DFT results

Calculations on the aqueous equilibrium [Au(H2O)4]³⁺ + Br⁻ ⇌ [AuBr(H2O)3]²⁺ + H2O with PBE0-D3(BJ)/SMD//B3LYP-D4 with 12 explicit outer waters (remark: the same calculation in ωB97M-V/SMD missed its lab check; the method's mean absolute error on like measurements is 2.2 log units) yield a log10 of the stability constant at 25 °C of 11.9.

Calculations on the gas-phase dissociation MoOCl(OH)⁺ → MoCl(OH)⁺ + O with ωB97M-V//ωB97X-D3(BJ) (remark: not checked against measurements) yield a dissociation energy at 0 K of 5.76 eV.

With r2SCAN+rVV10, we obtain for a lone ruthenium atom on copper (100) carrying 25% of a monolayer of oxygen (remark: the adatom is metastable, as it's lower once it enters or rearranges the surface; functionals disagree on its spin; the added element's arrangement is assumed) an adatom–O bond length (shortest) at the most stable site of 1.81 Å, an elevation above the unadsorbed surface's outermost atom at the energetically lowest site of 0.89 Å, a Bader charge at the preferred adsorption site of 0.81 e and a magnitude of the adatom's Hirshfeld magnetic moment (spin only) at the lowest-energy site of 0.53 μB.

With a collision-limit estimate on ωB97M-V//PBE0-D3(BJ), we obtain for the gas-phase reaction TiCl3(acac) → TiCl2(acac) + Cl (acac: acetylacetonato) (remark: not checked against measurements) a log10 of an upper bound on the high-pressure rate constant in s⁻¹ at 200 °C of -13.9, a log10 of an upper bound on the high-pressure rate constant in s⁻¹ at 300 °C of -8.5 and a log10 of an upper bound on the high-pressure rate constant in s⁻¹ at 400 °C of -4.8.

Calculations on NF3 adsorbed on H-terminated Si(111), with one H on each top Si atom (adsorbed as the whole molecule, 0.87 per square nanometre) with r2SCAN+rVV10 (remark: at best metastable, as a reacted form is lower in r2SCAN+rVV10) yield a sum of the net atomic Bader charges over the adsorbate of -0.02 e and a change in vacuum level on adsorption of 0.06 eV.

Calculations on a surface Ni atom (bonded to 4 Si, and to C of the adsorbate; level with the adsorbate-free surface's top heavy atom) beside reacted CF3COOH (split into OH (on Si) and C2F3O (on Ni and Si)) on clean NiSi(010) slab (Miller indices referred to the Pnma cell with b shortest) (coverage 0.89 × 10¹⁴ cm⁻²) with PBEsol ΔSCF on r2SCAN+rVV10 geometries (remark: its lab check passed, but had no case like this; the thin slab distorts; the surface is metastable, as it has a lower form; other products may be lower) yield a Ni 2p3/2 core-level shift with respect to the substrate line of -0.67 eV.

With r2SCAN+rVV10, we obtain for the band of the C-H stretch of CH bonded to three C (4 modes per cell) at the reacting site before the step C-H* + SiMe3(NMe2) → C-SiMe3* + HNMe2 on diamond(111) with each topmost C atom bonded to one H atom (computational cell 0.9 nm² in area) an intensity-weighted band center in the harmonic approximation of 2926 cm^-1, a ν_anh (Morse estimate) of 2790 cm^-1 and a harmonic wavenumber ν̃ of the deuterated analogue (D instead of H) of 2151 cm^-1.

With hybrid DFT (HSE06), we obtain for the point defect Ni(Hf) in monoclinic hafnium oxide (space group P21/c) (total spin moment of 1 μB in the +1 charge state and 2 μB in the 0 charge state) (remark: the same atoms are lower as another defect; the spin is unsure) a (0/+) defect level above the top of the valence band of 0.62 eV and a (0/+) defect level below the bottom of the conduction band of 5.10 eV.

With DD-RSH-CAM, we obtain for the point defect Mg(Ba) in tetragonal barium titanate (remark: the perfect host is probably unstable at 0 K) a Mg–O nearest-neighbour bond length for charge +4 of 1.99 Å, a displacement of Mg from the lattice site in charge state +4 of 0.88 Å, a Mg–O nearest-neighbour bond length for charge +2 of 2.02 Å, a displacement of Mg from the lattice site in charge state +2 of 0.95 Å, a Mg–O nearest-neighbour bond length for charge 0 of 2.01 Å and a displacement of Mg from the lattice site in charge state 0 of 1.15 Å.

Calculations on I in place of one Co atom 4.0 Å below the ferromagnetic Co(0001) surface with rev-vdW-DF2 yield an I height above the topmost atoms of the clean surface of -3.92 Å, an off-centre displacement of the iodine atom of 0.05 Å, a shortest d(I–Co) of 2.55 Å, a net charge on iodine (Bader partitioning) of -0.10 e, a change in the slab's magnetic moment of -2.4 μB and a largest host-lattice atomic displacement u_max of 0.20 Å.

Calculations on the O interstitial near the interfaces of a HfO2/SiO2/Si(001) gate stack (0.6 Å into the Si from interface 1, the upper (001) face of Si against SiO2, bonded to 2 Si at charge 0, bonded to 2 Si at charge -2, Fermi level at the VBM of Si, against O2 molecules) with DFT (r2SCAN) (remark: one site in one model; not checked against measurements) yield a ΔH_f (q = -1) of -0.60 eV and a ΔH_f (q = -2) of -0.01 eV.

Calculations on Sr on Zr's site next to interstitial H in monoclinic ZrO2 (space group P21/c) (charge -1, C1 symmetry, local vibrational mode: the highest of 2, mainly a stretch of O-H) with HSE06 at r2SCAN's lattice (remark: the structure may be metastable in r2SCAN; rough, as the stretch pulls hard on its neighbours) yield a harmonic frequency ω of 3554 cm^-1.

Calculations on gaseous Pd(allyl)H (name: (allyl)hydridopalladium) with binary-encounter-Bethe (BEB) theory on Hartree-Fock orbitals with an ωB97M-V threshold (remark: not checked against measurements; Hartree-Fock's electronic state may differ from DFT's) yield a ⟨σ_ion v⟩ for Maxwellian electrons at kT_e = 2 eV of 5.3e-16 m³/s, a ⟨σ_ion v⟩ for Maxwellian electrons at kT_e = 3 eV of 3.5e-15 m³/s, a ⟨σ_ion v⟩ for Maxwellian electrons at kT_e = 5 eV of 2e-14 m³/s and a ⟨σ_ion v⟩ for Maxwellian electrons at kT_e = 10 eV of 9.4e-14 m³/s.

With hybrid DFT (HSE06), we obtain for baddeleyite-type (P21/c) HfO2 with 4.69% of O sites left empty and no charge compensation of the vacancies (unstrained Hf32O61 supercell) (remark: not checked against measurements) a theoretical band-gap energy (counting any defect levels) of 1.79 eV.

With ωB97X-D3(BJ), we obtain for gaseous Ga(OEt)2 (name: diethoxogallium) a central atom–ligand distance d(Ga–O) of 1.797 Å and an angle subtended at Ga by two O atoms of 112 degrees.

With r2SCAN with semicore states, we obtain for an O atom (bonded to 2 In and 2 Zn at 2.02 to 2.19 Å) in amorphous oxide with a metal composition of In:Ga:Zn = 5:1:6 (defect-free, melt-quenched sample 1) (remark: such values missed their lab check; a learned potential made the glass) a ¹⁷O quadrupolar coupling constant C_Q of 2.37 MHz.

Calculations on gaseous InMe3(PMe3) (name: trimethyl(trimethylphosphine)indium) with ωB97M-V//ωB97X-D3(BJ) (remark: not checked against measurements; the ion is at best metastable) yield a negative-ion vertical detachment energy (ion made up of loosely held fragments) of 1.13 eV.

Calculations on Sc dopant on the Hf site at the 180° (010) domain wall in orthorhombic Pca2_1 HfO2 (defect at (0, 0, 0) of the nonpolar prototype cell, charge state -1, one per 53 Å² of a Pbca-type wall that reverses the tetragonal pattern, keeps polar-layer registry and moves with O crossing the cation plane) with HSE06 on r2SCAN+rVV10 geometries (remark: not checked against measurements) yield a domain-wall propagation barrier in the absence of the defect, at equal wall area of 0.930 eV.

Calculations on the (110)//(001) interphase boundary between BCC Mo and C49-structured HfSi2 (listed bottom to top, common cell with 12:3 surface unit cells, peak strain 2.9%, successive crystals' close-packed directions rotated 17°) with PBEsol + SOC + Landauer transport (remark: the same calculation in r2SCAN missed its lab check on sharp joins of pure metals; an idealized interface; may not be converged) yield a resistance-area product of 3.16 fΩ m², a R̄ (incident from bottom Mo) of 82.6 %, a ⟨R⟩ from the top HfSi2 side of 50.7 % and a Landauer conductance divided by cross-sectional area of 0.2108 ×10¹⁵ S/m².

With RPBE, we obtain for Al_Sc-V_Sc pair in ScAl (space group Pm-3m) (remark: the same calculation in r2SCAN missed its lab check on diffusion in compounds) an E_f,eff (300 °C, stoichiometric composition) of 1.44 eV.

Calculations on an O atom (neighbours Zn at 1.82 Å (which has 3 O), Ga at 1.88 Å (4 O), Zn at 1.90 Å (4 O); 2.99 Å from the defect) at an O vacancy (charge 0; the missing O was bonded to 2 Ga and 1 Zn; nearest metals Ga at 1.6 Å, Ga at 1.7 Å, Zn at 2.6 Å, Ga at 3.3 Å and Zn at 3.5 Å) in amorphous InGaZnO4 of low density (5.24 g/cm³) (1 eV broadening, energy scale calibrated to ZnO's measured peak) with r2SCAN with a full core hole (remark: not checked against measurements; a learned potential made the glass) yield an O K-edge absorption cross section at the 1st of 3 peaks of 1.00 Mb, an O K-edge absorption cross section at the 2nd of 3 peaks of 1.02 Mb and an absolute height of the 3rd of 3 oxygen K-edge absorption peaks of 0.47 Mb.

Calculations on an antiparallel bilayer of WS2 midway between AbA BaB and AbA CbC stacking (stacking notation starts at the bottom, capitals mark anions) with HSE06-D3(BJ) on r2SCAN+rVV10 geometries (remark: not checked against measurements; sensitive to the layer spacing, which this method didn't relax) yield a relative energy with respect to AbA BaB stacking of 33.01 meV per unit cell.

Calculations on an Al atom (bonded to 3 O at 1.78 to 1.91 Å and 1 As at 2.34 Å; 0.6 Å into the amorphous Al2O3 from the interface) in a stack of As-terminated In0.5Ga0.5As(001) capped with Al2O3 with HSE06 ΔSCF (remark: atoms' shifts narrowly missed their lab check; one small model of the interface; the alloy is an ordered stand-in; the frozen core made Al's shifts 12% off in test molecules) yield a ΔBE(Al 2p) vs. the amorphous Al2O3 interior mean of -0.98 eV.

Calculations on Cr_W+V_Se defect complex in free-standing 2H-WSe2 single layer with hybrid DFT (HSE06) yield a most positive thermodynamically stable charge of 0.00 e and a lower limit of the stable charge-state range of -1 e.

With PBEsol (partly with r2SCAN force constants) + T-matrix and Boltzmann transport, we obtain for V on Al's site in zinc-blende AlAs (space group F-43m) (neutral, 2 unpaired electrons, 1e20 defects/cm³) (remark: the same calculation in r2SCAN missed its lab check; leaves out scattering by the defect's spin or reorientation) an average phonon-defect scattering rate at 0.5 THz of 0.020 ns⁻¹, an average phonon-defect scattering rate at 1 THz of 0.38 ns⁻¹, an average phonon-defect scattering rate at 1.5 THz of 2.6 ns⁻¹, an average phonon-defect scattering rate at 2 THz of 18 ns⁻¹, an average phonon-defect scattering rate at 3 THz of 38 ns⁻¹ and an average phonon-defect scattering rate at 4 THz of 33 ns⁻¹.

With PBE0-D3(BJ), we obtain for the gas-phase reaction AlHF2 → AlF + HF a size of the transition state's single imaginary frequency of 1338 cm^-1, a stretched Al-F bond length in the TS geometry (bond breaking) of 1.856 Å, a stretched Al-H bond length in the TS geometry (bond breaking) of 1.715 Å and a F-H bond length in the transition state (forming bond) of 1.234 Å.

Calculations on the reaction HI* → H* + I* on Al-terminated θ-CuAl2(001) precovered with 13.7 O per nm² (slab area 1.46 × 10⁻¹⁴ cm² per cell) with optB88-vdW//rev-vdW-DF2 (remark: the same calculation in rev-vdW-DF2 missed its lab check on clean surfaces' barriers; the surface itself rearranges; the layer rearranges into a lower form than its reference; the layer has a lower arrangement that the search missed; the barrier may be far too high, as the path may not begin at the reactant's lowest pose; the saddle has no imaginary mode on a rigid slab; counts from the reactant's rearranged layer; the top may be too high, as its layer is in a higher form than the reactant's; may include a further rebuilding of the surface; the saddle is mainly another motion than the bond's breaking) yield a reverse barrier referenced to the products adsorbed separately of 3.85 eV.

With RPBE-D3//r2SCAN+rVV10, we obtain for HCl on the bare surface of amorphous Al2O3 (coverage 0.90 per nm², reacted: split into Cl (on Al) and H (on O), 1 Cl-H bond opened) (remark: not checked against measurements; one small patch, and a learned potential made the glass; other products may be lower) an E_ads for reactive adsorption from the gas phase (negative if exothermic) of -2.15 eV.

With r2SCAN-D4//PBE0-D3(BJ), we obtain for the gas-phase reaction Co(OAc)2 → Co(OAc) + OAc (remark: not checked against measurements) a bond strength as the dissociation enthalpy at T = 298 K of 447.9 kJ/mol.

Calculations on a Ga atom (bonded to 5 O; 3.75 Å from the defect) at an O vacancy (charge +2; the missing O was bonded to 2 In and 1 Ga; nearest metals Ga at 2.1 Å, In at 2.4 Å, In at 2.7 Å, Ga at 3.0 Å and Ga at 3.4 Å) in amorphous InGaO_x (In/Ga = 1/2) with HSE06 on r2SCAN geometries (remark: such values missed their lab check; a learned potential made the glass) yield a C_Q (e²qQ/h) of ⁷¹Ga of 23.7 MHz.

With RPBE, we obtain for molybdenum (space group Im-3m) (pulled along [111] under a steady isostatic pressure of 8 GPa, otherwise free to deform, stress and strain zeroed after pressurization) a true stress σ at a tensile strain of 1% of 2.79 GPa, a true stress σ at a tensile strain of 2.5% of 6.60 GPa, a true stress σ at a tensile strain of 5% of 12.0 GPa, a true stress σ at a tensile strain of 7.5% of 16.6 GPa, a true stress σ at a tensile strain of 10% of 20.5 GPa and a true stress σ at a tensile strain of 12.5% of 23.4 GPa.

With HSE06-D3(BJ)//r2SCAN+rVV10, we obtain for an inhibitor layer of bis(dimethylamino)dimethylsilane (bound by SiMe2(NMe2)2 + H* → SiC4H12N* + C2H7N) on amorphous TiO2 with 4.1 OH per nm² (1.46 nm² cell) (remark: r2SCAN+rVV10 missed its lab check on layers' densities and losses; one patch of a glass that a learned potential made) a coverage-dependent reaction energy per added molecule (0 to 0.7 molecules per nm²) of -1.59 eV, a coverage-dependent reaction energy per added molecule (0.7 to 1.4 molecules per nm²) of -1.53 eV, a coverage-dependent reaction energy per added molecule (1.4 to 2 molecules per nm²) of -1.22 eV and a coverage-dependent reaction energy per added molecule (2 to 2.7 molecules per nm²) of -0.71 eV.